First-principles data

rVV10 run on PbO (P4/nmm), sheet, 4 layers finished: cleaving energy = 0.46 J/m2
DFT-PBEsol run on rhombohedral NiPt (R3̄m, no. 166), (112̄0) surface plane, 9.3 Å thin film finished: calculated band gap = 0.00 eV [experiment: bulk Pt0.5Ni0.5 (alloy, disordered fcc, Fm-3m): band gap 0 eV (a metal, no gap)]
PBE+D3(BJ) run on monoclinic BiSbS₃ (P2₁/m, no. 11), 2D form, 3 layers thick finished: mean nearest-neighbour distance = 2.666 Å, distance between the outermost atomic planes = 24.89 Å, mean interlayer d-spacing = 9.165 Å
DFT (LDA) run on gamma-lithium aluminium oxide, (001) surface plane, 6.3 Å thin film (remark: doubtful: it includes the strain energy of another functional's geometry) finished: E_surf = 1.80 J/m2
HSE03 run on orthorhombic Mg₃Ti₂O₇ (Cmc2₁, no. 36), vanadium replacing titanium, 12.5% V-doped (remark: doubtful) finished: calculated largest Eg near the Fermi energy = 2.676 eV
PET-OMat-S (machine-learned potential) run on orthorhombic MoCrO₄ (Cmmm, no. 65), (100) surface plane, 9.7 Å thin film (remark: not the ground state) finished: E_surf = 1.85 J/m2
DFT-r2SCAN run on tetragonal Cr₂In (I4/mmm, no. 139), (100) surface plane, 9.0 Å thin film finished: near-Fermi-level density of states (DOS, window half-width ≈ 0.2 eV) = 0.645 states/eV per atom
RPBE run on monoclinic Co₂Cu (C2/m, no. 12), (001) surface plane, 11.3 Å thin film finished: magnetic moment per atom = 1.14 μB/atom
HSE06@PBE run on wurtzite GaN (P63mc), (10-10) surface, 8.3 Å film finished: ionization potential = 6.54 eV [experiment: GaN (P63mc): ionisation energy 7.5 eV (p-type; sum of electron affinity and band gap)]
DFT-PBEsol run on rhombohedral ordered Cs₀.₅Rb₀.₅H (R3̄m, no. 166), (112̄0) surface plane, 4.3 Å thin film finished: calculated band gap = 2.34 eV
DFT (LDA) run on trigonal zirconium(IV) telluride (P3̄m1, no. 164), 2D form, 2 layers thick finished: near-Fermi-level density of states (DOS, window half-width ≈ 0.2 eV) = 0.312 states/eV per atom
r2SCAN+D3(BJ) run on orthorhombic vanadium oxymonochloride (Pmmn, no. 59), 2D form, layer number N = 1 finished: max. atomic spin moment ms = 1.876 μB